{"compound": "Zr2BiAs", "space_group": "P63/mmc", "system": "Sb substituting for Bi, 1 in 8", "method": "rev-vdW-DF2", "density of states within about 0.4 eV of the Fermi level [states/eV per atom]": 0.355}
{"compound": "YScFe2CGe2", "space_group": "Cm", "system": "neutral yttrium self-interstitial, cell size N_atoms = 28", "method": "GGA-PBEsol", "density of states within about 0.4 eV of the Fermi level [states/eV per atom]": 0.581}
{"compound": "PdAu4Ag5", "space_group": "P4/mmm", "system": "neutral silver-site vacancy (site 2 of 3), cell size N_atoms = 40", "method": "r2SCAN+SOC", "density of states within about 0.4 eV of the Fermi level [states/eV per atom]": 0.326}
{"compound": "Sc6O3N2", "space_group": "C2/m", "method": "GGA-PBEsol", "density of states within about 0.4 eV of the Fermi level [states/eV per atom]": 0.350, "shear modulus (Hill average) [GPa]": 113.8, "Young's modulus (Hill average) [GPa]": 278.6, "highest zone-centre vibration of the computed cell [cm⁻¹]": 544.9, "energy of mixing from Sc6N5 and Sc6O5 in the C2/m structure [meV/atom]": -66.54, "Poisson's ratio (Hill average)": 0.224}
{"compound": "YPtPdIn", "space_group": "P-3m1", "system": "neutral Pt vacancy, 32-atom cell", "method": "HSE", "density of states within about 0.4 eV of the Fermi level [states/eV per atom]": 0.462}
{"compound": "La6AsP2Se3", "space_group": "C2/m", "system": "neutral phosphorus-on-selenium antisite defect (site 1 of 2), cell size N_atoms = 36", "method": "BEEF-vdW", "density of states within about 0.4 eV of the Fermi level [states/eV per atom]": 0.441}
{"compound": "CrMn3S6", "space_group": "R-3", "system": "titanium replacing manganese (site 2 of 2), 1 out of 9", "method": "r2SCAN+rVV10", "density of states within about 0.4 eV of the Fermi level [states/eV per atom]": 0.363, "spin polarisation near the Fermi level [%]": 90.72, "net spin moment of the cell [μB]": 24, "largest spin moment on one atom [μB]": 4.170}
{"compound": "Ni6AuCu2Sn3", "space_group": "I4/mmm", "system": "neutral hydrogen at an interstitial site, cell size N_atoms = 24", "method": "GGA-PBEsol", "density of states within about 0.4 eV of the Fermi level [states/eV per atom]": 0.523}
{"compound": "IrPd3", "space_group": "I4/mmm", "method": "HSE", "density of states within about 0.4 eV of the Fermi level [states/eV per atom]": 0.915}
{"compound": "Ti9InPd17", "space_group": "I4mm", "method": "GGA-PBEsol", "density of states within about 0.4 eV of the Fermi level [states/eV per atom]": 0.592}
{"compound": "TaNb5", "space_group": "F-43m", "method": "r²SCAN", "density of states within about 0.4 eV of the Fermi level [states/eV per atom]": 0.946, "energy of mixing from Nb and Ta in the Fd-3m structure [meV/atom]": -15.19}
{"compound": "Y2RuIr3Si4", "space_group": "P-4m2", "system": "Ge substituting for Si (site 2 of 3), 1 in 16", "method": "r2SCAN+SOC", "density of states within about 0.4 eV of the Fermi level [states/eV per atom]": 0.449}
{"compound": "ScNiCu", "space_group": "I4mm", "system": "platinum replacing copper, 1 out of 9", "method": "rev-vdW-DF2", "density of states within about 0.4 eV of the Fermi level [states/eV per atom]": 0.708}
{"compound": "Sc2Ti2Ni8AlGa3", "space_group": "Cm", "method": "GGA-PBEsol", "density of states within about 0.4 eV of the Fermi level [states/eV per atom]": 0.699, "energy of mixing from ScTiNi4Al2 and ScTiNi4Ga2 in the P-6m2 structure [meV/atom]": -0.344}
{"compound": "ScRh2CoB", "space_group": "P4/mmm", "system": "Ni substituting for Rh, 1 in 12", "method": "BEEF-vdW", "density of states within about 0.4 eV of the Fermi level [states/eV per atom]": 0.467, "spin polarisation near the Fermi level [%]": -53.46, "net spin moment of the cell [μB]": 4.866, "largest spin moment on one atom [μB]": 0.841}
{"compound": "Zr2GaS4", "space_group": "P2/m", "method": "BLYP", "density of states within about 0.4 eV of the Fermi level [states/eV per atom]": 0.330}
{"compound": "YAg2Si2", "space_group": "I4/mmm", "method": "HSE", "density of states within about 0.4 eV of the Fermi level [states/eV per atom]": 0.191}
{"compound": "D022 tantalum trialuminide", "method": "HSE", "density of states within about 0.4 eV of the Fermi level [states/eV per atom]": 0.126}
{"compound": "SrPd2Bi2", "space_group": "P-1", "system": "neutral palladium self-interstitial, cell size N_atoms = 30", "method": "vdW-DF-cx", "density of states within about 0.4 eV of the Fermi level [states/eV per atom]": 0.469}
{"compound": "FeRhCo2N", "space_group": "P2/m", "method": "GGA-PBEsol", "density of states within about 0.4 eV of the Fermi level [states/eV per atom]": 1.045, "spin polarisation near the Fermi level [%]": -31.64, "largest spin moment on one atom [μB]": 2.441}
{"compound": "Sr4MgLa", "space_group": "Amm2", "method": "r²SCAN", "density of states within about 0.4 eV of the Fermi level [states/eV per atom]": 1.366}
{"compound": "Sc3Cu2Zn3", "space_group": "P-62m", "method": "r2SCAN+D3(BJ)-ATM", "density of states within about 0.4 eV of the Fermi level [states/eV per atom]": 0.728}
{"compound": "Fr2RuF6", "space_group": "P-3m1", "system": "neutral francium-site vacancy, cell size N_atoms = 27", "method": "HSE", "density of states within about 0.4 eV of the Fermi level [states/eV per atom]": 0.160, "spin polarisation near the Fermi level [%]": -100, "net spin moment of the cell [μB]": 7, "largest spin moment on one atom [μB]": 1.551}
{"compound": "La9Al3O2", "space_group": "P-3m1", "method": "optPBE-vdW", "density of states within about 0.4 eV of the Fermi level [states/eV per atom]": 0.999}
{"compound": "BaCuBi", "space_group": "P-6m2", "method": "HSE", "density of states within about 0.4 eV of the Fermi level [states/eV per atom]": 0.104}
{"compound": "La4SnAsS2", "space_group": "P2/m", "system": "neutral lanthanum-site vacancy (next to 1 As, 3 S and 2 Sn), cell size N_atoms = 32", "method": "vdW-DF3-opt1", "density of states within about 0.4 eV of the Fermi level [states/eV per atom]": 0.399}
{"compound": "NbMo3S3Se5", "space_group": "Cm", "method": "rev-vdW-DF2", "density of states within about 0.4 eV of the Fermi level [states/eV per atom]": 0.346}
{"compound": "Zr2PdAu3", "space_group": "P4mm", "system": "Li substituting for Pd, 1 in 4", "method": "HSE", "density of states within about 0.4 eV of the Fermi level [states/eV per atom]": 0.284}
{"compound": "Mg4LaZn", "space_group": "Pmma", "system": "neutral magnesium-on-zinc antisite defect, cell size N_atoms = 24", "method": "HSE", "density of states within about 0.4 eV of the Fermi level [states/eV per atom]": 0.446}
{"compound": "Nb3CN2", "space_group": "P21", "system": "arsenic replacing nitrogen (site 1 of 2), 1 out of 8", "method": "v2-sregTM", "density of states within about 0.4 eV of the Fermi level [states/eV per atom]": 0.377}
{"compound": "V16AlIn", "space_group": "C2/m", "method": "GGA-PBEsol", "density of states within about 0.4 eV of the Fermi level [states/eV per atom]": 1.269, "energy of mixing from V8Al and V8In in the I4/mmm structure [meV/atom]": 2.546}
{"compound": "Fe12PtPd3", "space_group": "Im-3m", "system": "neutral palladium-on-iron antisite defect, cell size N_atoms = 32", "method": "GGA-PBEsol", "density of states within about 0.4 eV of the Fermi level [states/eV per atom]": 1.162, "spin polarisation near the Fermi level [%]": -39.67, "net spin moment of the cell [μB]": 64.58, "largest spin moment on one atom [μB]": 2.742}